Calculated properties

crystal & space group & case & functional & remark & result \\
\hline
TiN(111) capped by a complete O layer occupying the sites the next N layer would take, one O in three bearing H & - & band of the O-H stretch of OH bonded to three Ti (3 modes per cell) at the reacting site before the step O-H* + MoO2Cl2 → O-MoO2Cl* + HCl, 0.9 nm² cell & rev-vdW-DF2 & not checked against measurements; an idealized termination & out-of-plane IR intensity per cell 110 km/mol \\
low-density amorphous structure of InGaZnO$_4$ at 5.53 grams per cubic centimetre & - & O atom (bonded to 2 In, 1 Ga and 1 Zn; 3.30 Å from the defect) at interstitial H (charge +1; as a hydroxyl; nearest metals In at 2.7 Å, In at 2.8 Å, In at 3.0 Å, Ga at 3.2 Å and Ga at 3.3 Å) & LAK on r2SCAN geometries & such values missed their lab check; a learned potential made the glass; includes a lasting rearrangement of the glass; the sign means little, as η is near 1 & C_Q(¹⁷O) 3.13 MHz \\
bare CoSi2(111), ending in a Si-Co-Si trilayer & - & ordered monolayer of the thiol C10H5F17S (R-SH → RS* + ½ H2, R = 1H,1H,2H,2H-perfluorodecyl), 2.73 molecules per nm², 1 per cell & rev-vdW-DF2 & not checked against measurements & monolayer formation energy per molecule from the uncoated substrate and the vapor (negative values favorable) -2.09 eV; reaction energy per unit area relative to the uncoated surface and gas-phase molecules (negative = favorable) -5.7 eV/nm²; Φ$_{bare}$ 5.31 eV \\
Al substituting for Co at the coincidence interface of Si-terminated CoSi2(111) with bcc Ta(110) & - & one solute atom per 1.22 nm², matched at 5:8 surface cells, rotated by 24.7°, Ta strained by 0.5% and -1.5% & PBEsol & the same calculation in r2SCAN missed its lab check; an idealized interface, with no sites tried inside the Ta; the conductor would break within itself first & free-surface minus interface segregation energy per solute atom (Rice-Wang, negative = embrittling), with the solute on the CoSi$_2$ fracture surface -0.89 eV \\
GaN & - & boron-fluorine pair (B$_{\mathrm{Ga}}$–F$_{\mathrm{i}}$), charge -1, C3v symmetry, local vibrational mode: the highest of 7, shared by the defect's B and F & r2SCAN & - & fraction of the mode's kinetic energy localized on the defect's B atom 0.65; fraction of the mode's kinetic energy localized on the defect's F atom 0.31; squared amplitude of the normalised mass-weighted eigenvector on one N atom at a distance of 2.16 Å from the defect F 0.02; angle of the mode eigenvector to the crystallographic c axis at the defect's boron atom 1 degrees \\
the reactant complex of the gas-phase ligand exchange WH3Br2 + AlH3 → WH4Br + AlH2Br & - & doublet & ωB97X-D3(BJ) & - & r_Al–Br (bond formed during the reaction) 4.49 Å; Mayer bond order for the aluminum–bromine bond established in the course of the reaction 0.00 \\
uncoated rutile-phase SnO$_2$(110) & - & ordered monolayer of the carboxylic acid C13H23F3O2 (R-COOH → RCOO* + H*, R = 12,12,12-trifluorododecyl, H* on a surface anion), 2.33 molecules per nm², 1 per cell & BEEF-vdW on rev-vdW-DF2 geometries & this kind of calculation missed its lab check; sensitive to the slab's thickness; such changes were mostly too negative & coating-induced vacuum level shift without band bending -1.00 eV \\
O_i in a-In-Ga-Zn-O (In:Ga:Zn = 2:1:3) & - & at a site where it rests at charge 0 as a peroxide ion, with O bonded to Zn at 2.01 Å, Ga at 2.13 Å, Zn at 2.39 Å, and O bonded to Zn at 1.98 Å, Zn at 2.09 Å, In at 2.50 Å & HISS & a learned potential made the glass; not checked against measurements, and a related check on crystals missed; a single hole may be bound too weakly; one site in one model; includes a lasting rearrangement of the glass & (-/2-) level's depth below the conduction band minimum 1.13 eV; (-/2-) level relative to the valence band maximum 1.86 eV \\
MoC & P-6m2 & substitutional germanium on the carbon site, rich limits set by the pure elements or spontaneous vacancies, ignoring other compounds & PBEsol on r2SCAN geometries & not checked against measurements & defect formation energy of dissolved Ge, Mo-rich chemical potentials, bulk Ge reference 3.32 eV; defect formation energy of dissolved Ge, C-rich chemical potentials, bulk Ge reference 3.77 eV \\
a-InGaO (In:Ga = 1:1) & - & O atom (of a hydroxyl; neighbours In at 2.18 Å (which has 4 O), In at 2.24 Å (6 O), Ga at 2.24 Å (5 O); H at 0.976 Å; 0.98 Å from the defect) at interstitial H (charge -1; as a hydroxyl; nearest metals In at 2.4 Å, Ga at 2.6 Å, In at 2.8 Å, Ga at 3.1 Å and Ga at 3.3 Å) & r2SCAN ΔSCF & a learned potential made the glass; metals trap two of the electrons, and in HSE06 such forms are almost never as stable as charge +1; without the cell's charged background, about 0.2 eV higher per unit of positive charge & core-electron binding energy shift ΔCEBE of O 1s from the O mean in the defect-free film 1.33 eV \\
hydroxylated wurtzite ZnO(0001), with 5.6 bridging OH per nm² & - & reaction OH* + MeOH → OMe* + H2O (surface group's replacement), 1.08 nm² cell & rev-vdW-DF2//r2SCAN+rVV10 & not checked against measurements; the polar slab has an unscreened field; the product isn't quite the equation's & E$_{rxn}$ (separated products vs. separated reactants) 0.07 eV; E$_{rxn}$ with the gaseous product still adsorbed, relative to the separated reactants -1.17 eV; ΔE$_{des}$ of the gaseous product 1.24 eV \\
zinc-blende BP & F-43m & interstitial aluminum, charge +2, 1 unpaired electron, no free-carrier scattering, 1e20 defects/cm³ & PBEsol (partly with r2SCAN force constants) + T-matrix and Boltzmann transport & the same calculation in r2SCAN missed its lab check on dopants that give free carriers; leaves out scattering by the defect's spin or reorientation; from a small supercell, whose images affect the defect strongly; sensitive to a small gap between the defect's levels & relative decrease in lattice thermal conductivity κ$_L$ at 300 K 55 %; excess thermal resistivity at 300 K 2.5 m K/kW \\
γ-InSe & - & interstitial iron, with the pure elements as reservoirs & rev-vdW-DF2 with HSE06 band edges & a lower state may be missing; not checked against measurements & formation energy (E$_F$ = E$_g$/2) 2.06 eV; q minimizing the formation energy E$_f$(q) at E$_F$ = E$_g$/2 above the VBM 1 e \\
gaseous GaCl2(NH3) & - & name: amminedichlorogallium & binary-encounter-Bethe (BEB) theory on G0W0 levels//ωB97X-D3(BJ) & not checked against measurements & σ$_{ion}$ (total, electron impact, 10 eV) 0.247 Å²; σ$_{ion}$ (total, electron impact, 12 eV) 0.866 Å²; σ$_{ion}$ (total, electron impact, 15 eV) 2.92 Å²; σ$_{ion}$ (total, electron impact, 20 eV) 5.98 Å²; σ$_{ion}$ (total, electron impact, 30 eV) 9.97 Å²; σ$_{ion}$ (total, electron impact, 50 eV) 13.0 Å² \\
4H-SiC & - & defect pair of substitutional fluorine on the carbon site and substitutional vanadium on the silicon site, 4H polytype, charge +2, spin 1, on the hexagonal site of C and the quasi-cubic site of Si, about C1 symmetry, nucleus: C with 3 Si at 1.86 to 1.87 Å and 1 V at 2.03 Å, 2.03 Å from the atom with the most spin & r2SCAN on HSE06 geometries & in a test radical the isotropic part was over 25% off the all-electron value & A$_{iso}$(¹³C) -13.0 MHz; b(¹³C) (where A∥ = a + 2b) -0.46 MHz \\
Ru & P6$_3$/mmc & randomly distributed Rh_Ru substitutional defects, 6.2 per 100 lattice sites & PBEsol & - & atomic RMSD from ideal lattice sites 0.01 Å; largest principal strain against the perfect crystal at equal volume, in any cell, uncertain by up to 2 points 0.1 % \\